Simulation summary

Compound	System	Functional	Remark	Electrostatic potential step (vacuum above minus below) [mV]
MgCl2-on-PtSe2 parallel bilayer in the intermediate stacking midway between AbC AbC and AbC BcA	registry given bottom first, anions in caps, strained to a shared lattice constant a	rev-vdW-DF2	not checked against measurements	174.2
bilayer of GaSe-type GaInS2 (S-Ga-In-S from the bottom) on HfSe2 in AbC AbbA stacking	registry given bottom first, anions in caps, strained to a shared lattice constant a	HSE06-D3(BJ) on r2SCAN+rVV10 geometries	not checked against measurements	-399.6